First-principles data

We ran DFT-HSE06 on V_O in HfZrO4 in Pc, No. 7 (on the O sublattice with 2 Hf and 2 Zr neighbours, average bond length 2.19 Å, total magnetization 1 μB for q = -1 and 0 μB for q = -2) (remark: the host also self-traps holes; such energies were too low in their lab check) and found that its photon energy of vertical emission on hole capture at charge -2, if radiative is 4.52 eV.
When an O atom (bonded to 3 In and 1 Zn; 2.91 Å from the defect) at interstitial H (charge -1; as a hydroxyl; nearest metals Zn at 2.4 Å, Ga at 2.5 Å, In at 2.7 Å, In at 2.7 Å and In at 2.7 Å) in non-crystalline In–Ga–Zn oxide with [In]:[Ga]:[Zn] = 2:1:3 is calculated with HSE06 on r²SCAN geometries (remark: such values missed their lab check; a learned potential made the glass; metals trap two of the electrons, and in HSE06 such forms are almost never as stable as charge +1; includes a lasting rearrangement of the glass), the C_Q(¹⁷O) is 3.07 MHz.
When a surface Ir atom (bonded to 9 Ir, and to I of the adsorbate; 1.2 Å below the adsorbate-free surface's top heavy atom; one of 2 alike) beside reacted SiH2I2 (split into HISi (on Ir and O), OH (with O from the slab, with no bond to the surface) and I (on Ir)) on Ir(111), with a quarter layer of O in fcc hollows (2×2) (coverage 0.98 per nm²) is calculated with r²SCAN+rVV10 (remark: other products may be lower), the d_min(Ir–Ir) is 2.66 Å, the d_max(Ir–Ir) is 2.82 Å and the length of the Ir-I bond to the adsorbed species is 2.73 Å.
When interstitial Ga inside the layer in free-standing monolayer GaTe is calculated with r²SCAN+rVV10 (remark: the same atoms are lower as another defect; one charge is never the lowest in HSE06 (negative U); such values missed their lab check), the transition level ε(+/0) measured from the VBM is 1.21 eV, the transition level ε(+/0) measured down from the CBM is 0.64 eV, the vacuum-aligned ε(+1/0) is -4.33 eV, the transition level ε(0/-) measured from the VBM is 1.21 eV, the transition level ε(0/-) measured down from the CBM is 0.63 eV and the vacuum-aligned ε(0/-1) is -4.32 eV.
We ran LAK ΔSCF on r²SCAN geometries on a W atom (bonded to 14 W at 2.69 to 3.19 Å; 4.4 Å into the electrode from the electrode's outer plane) in a stack of monoclinic HfO2(010) between W(110) electrodes (remark: atoms' shifts narrowly missed their lab check; one small model of the interface) and found that its EB(W 4f7/2) relative to EF, calibrated to one measured peak is 31.08 eV and its relative W 4f binding energy (mean line inside the electrode set to zero) is 0.01 eV.
We ran ωB97M-V//PBE0-D3(BJ) on the gas-phase reaction TiCp(OMe)3 + H2 → TiCpH(OMe)2 + MeOH (remark: not checked against measurements) and found that its enthalpy change of the reaction at 298 K is 105.8 kJ mol⁻¹, its ΔG (298 K, 1 bar) is 95 kJ mol⁻¹, its ΔG (500 K, 1 bar) is 87 kJ mol⁻¹ and its ΔG (700 K, 1 bar) is 80 kJ mol⁻¹.
We ran RPBE//rev-vdW-DF2 on conversion of the ring species cyclo[C(CH2CH3)CH2CH2CH2CH2]* to cyclo[C(CH2CH3)CH2CH2CH2CH]* with release of H* onto Al/Ni-terminated NiAl(110) (remark: not checked against measurements) and found that its reaction energy at infinite separation of the adsorbed species is -0.49 eV.
When the gas-phase dissociation GaMe3(SMe2)⁺ → GaMe3⁺ + Me2S is calculated with ωB97M-V//ωB97X-D3(BJ) (remark: not checked against measurements), the energy of dissociation at 0 K is 1.34 eV.
We ran ωB97M-V//ωB97X-D3(BJ) on the gas-phase dissociative ionization e⁻ + ZrMeF2 → ZrF2 + CH3⁺ + 2 e⁻ (remark: not checked against measurements; a ground state's spin is unsure) and found that its 0 K thermochemical limit for the reaction is 12.99 eV.
When Au_6 cluster on 1L-WSe2 (unreacted with the surface) is calculated with DFT-PBEsol (remark: the same calculation in r2SCAN+rVV10 missed its lab check; the flat form isn't level), the energy of the heaped or upright form less the flat-lying form is -0.20 eV.
When the reaction Hf(NMe2)4 → C8H23HfN4* + H* (by C-H scission; Hf(NMe2)4 = tetrakis(dimethylamido)hafnium) at a full inhibitor layer of hexamethyldisilazane (bound by SiMe3(NHSiMe3) → Si2C6H18N* + ½ H2; 2.0 per nm²) on clean tungsten (110) surface (slab cell with a surface area of 1.48 nm²) is calculated with r²SCAN+rVV10 (remark: not checked against measurements; an unconfirmed saddle; the inhibitors move aside, over an unknown barrier), the transition-state energy relative to the separated reactants is 0.74 eV, the ETS − EIS, with the adsorbed state as initial state (IS) is 1.41 eV and the ETS(inhibited) − ETS(uninhibited), each at its best site is 4.36 eV.
When dissociative electron capture by gaseous WH4 to give WH3⁻ and atomic hydrogen is calculated with ωB97M-V//ωB97X-D3(BJ) (remark: not checked against measurements), the 0 K thermochemical limit for the reaction is 2.08 eV.
When Au_Ga in GaN (net spin moment: 2 μB for charge 0, 1 μB for charge -1) is calculated with HISS + one-dimensional multiphonon theory with HSE06 coupling (remark: from an extrapolated curve; other routes probably dominate; such values missed their lab check badly, and real capture can be far faster), the direct NMP hole capture cross section, 300 K, charge state -1 is 1.1e-21 cm².
When the aqueous-phase reaction between H2O and Ge(SiH3)2(OSiH3)2 forming Ge(OH)(SiH3)(OSiH3)2 and SiH4 (un-ionized molecules at 1 M in pure water, without explicit solvation) is calculated with r²SCAN-D4/SMD//B3LYP-D4 (remark: checked against only a few measurements), the G(products) − G(reactants) at 25 °C is -39.8 kJ mol⁻¹.
When the reaction O-H* + MoO2Cl2 → O-MoO2Cl* + HCl at a full inhibitor layer of trimethoxy(propyl)silane (bound by Si(nPr)(OMe)3 + H* → SiC5H13O2* + CH4O; 2.8 per nm²), less one molecule per cell, on amorphous SiO2 with 4.1 OH per nm² (1.45 nm² cell) is calculated with r²SCAN+rVV10 (remark: not checked against measurements; one patch of a glass that a learned potential made; the slab has a lower form), the transition-state energy relative to the separated reactants is 0.02 eV, the ETS − EIS, with the adsorbed state as initial state (IS) is 0.85 eV, the ΔE_rxn (separated reactants → adsorbed products) is -0.62 eV and the ΔE, separated reactants → separated products is -0.23 eV.
We ran r²SCAN on HSE06 geometries on P_N in AlN (charge +1, spin 1/2, about C3v symmetry, nucleus: Al with 3 N at 1.85 Å and 1 P at 2.42 Å, 2.42 Å from the atom with the most spin) (remark: the isotropic part lacks core polarization) and found that its a_iso(²⁷Al) is -28.4 MHz and its ²⁷Al dipolar hyperfine coupling b (A∥ = a_iso + 2b) is 8.49 MHz.
We ran PBE0-D3(BJ)//ωB97X-D3(BJ) on the gas-phase dissociative ionization e⁻ + SnPhCl3 → SnPhCl2⁺ + Cl + 2 e⁻ (remark: not checked against measurements) and found that its 0 K thermochemical limit for the reaction is 11.08 eV.
When Li_Be in wurtzite BeO (-1 charge state, 1 × 10²⁰ defects per cm³, excluding scattering by free carriers, isotropic average) is calculated with r²SCAN + T-matrix and Boltzmann transport (remark: this method missed its lab check on dopants that give free carriers; the defect's scattering is probably a little low), the loss of lattice thermal conductivity (LTC) at 300 K is 34 % and the 1/κ_defective − 1/κ_pristine at 300 K is 1.4 m K/kW.
We ran DFT-r2SCAN on an interstitial O2 molecule in a-InGaO with In:Ga = 1:5 (site: beside a void, form at q = 0: triplet O2, metal bonds: none on either O, EC − EF = 0 eV, reference: O2(g)) (remark: a learned potential made the glass; not checked against measurements, and a related check on crystals missed; without dispersion; one site in one model) and found that its defect formation energy, q = 0 is 0.56 eV and its defect formation energy, q = -1 is -0.34 eV.
We ran transition-state theory on r²SCAN+rVV10 (no better than guessing on published processes) on the initial uptake of MoCl5 after the inhibitor 1-hexene (100 Pa; a full layer wherever it stays) on bare W(110) versus amorphous Si3N4 with 4.3 NH2 and 4.3 NH per nm² (precursor partial pressure 10 Pa) (remark: this method missed its lab check on sticking probabilities; first steps on ideal surfaces, not a film's selectivity; one patch of a glass that a learned potential made; the slab has a lower form; this approach missed its lab check on selectivity; uptake on Si3N4 may be too high; uptake on W(110) is rough) and found that its log10 of the uptake rate ratio of W(110) to Si3N4 at 250 °C is 0.0, its log10 of the uptake rate ratio of W(110) to Si3N4 at 400 °C is 0.1 and its log10 of the uptake rate ratio of W(110) to Si3N4 at 550 °C is 0.5.
When CH2 on Ni(111) is calculated with rev-vdW-DF2, the adsorbate net charge from Bader charge analysis is -0.38 e, the work function change upon adsorption at one adsorbate per 0.85 nm² is -0.31 eV and the highest adsorbate normal-mode frequency (harmonic approximation) is 2961 cm-1.
When a Si dangling bond (backed by three Si, a centre of the Pb family) near the interface of Si2N2O on a Si(001) substrate (0.8 Å into the Si from interface 1, total charge 0, reaction: Si-H → bare Si + H in a nearby bond) is calculated with r²SCAN + harmonic transition-state theory (remark: one path at one site in one model; more than one step, with one saddle converged; only H's modes are counted; no tunnelling; the same calculation in HSE06 missed its lab check), the forward H/D kinetic isotope effect at 125 °C is 2.1, the forward H/D kinetic isotope effect at 400 °C is 1.7, the H/D KIE for the reverse step at 125 °C is 1.8 and the H/D KIE for the reverse step at 400 °C is 1.6.
When wz-GaN with a cation-site Gd concentration of 16.7% ((0001)-oriented film at +1% epitaxial strain, biaxial, one Ga40Gd8N48 special quasirandom structure, uniform switching through the hexagonal layered (h-BN-type) phase) is calculated with DFT-PBEsol (remark: the same calculation in r2SCAN+rVV10 missed its lab check; real films switch at far lower fields), the intrinsic coercive field for forward switching, from the steepest slope of the energy path is 32.6 MV/cm and the homogeneous-switching coercive field from the path's steepest slope, backward is 32.8 MV/cm.
We ran r²SCAN+rVV10 on a free-standing (10-11) film of 8 cation layers cut from hexagonal (P-3m1) La2O3 (indices in the a, b, c = 3.9, 3.9, 6.1 Å setting, adsorbate-free) (remark: not checked against measurements; the k-mesh can miss a band edge) and found that its IP (average of both sides) is 2.38 eV, its mean electron affinity of the two faces is 0.83 eV and its theoretical energy gap (counting any surface states) is 1.5 eV.